| Compound | Space group | Case | Method | Remark | Computed E_g [eV] |
|---|---|---|---|---|---|
| Ag6Al | R-3 | (11-20) surface, 11.3 Å film | HSE06 | - | 0.00 |
| W4NbS8Se2 | Cm, monoclinic | free-standing 2D crystal, 2 layers | r2SCAN | - | 0.00 |
| MnCrSe4 | P2/m, monoclinic | - | rVV10 | - | 0.00 |
| Al6Au3Co(11-20) surface | P3m1, trigonal | 6.3 Å film | r2SCAN | - | 0.00 |
| SrCaInN | Cmcm | - | HSE06 | - | 0.00 |
| EuNiSi2 | Cmcm | (001) surface, 8.0 Å film | optB86b-vdW+U | not the ground state | 0.00 |
| ZnSr2PAs(110) surface | Cmc2_1, orthorhombic | 4.1 Å film | HSE06 | - | 1.61 |
| In5PAs2Sb2(100) surface | I-4m2, tetragonal | 4.4 Å film | HSE03 | - | 1.33 |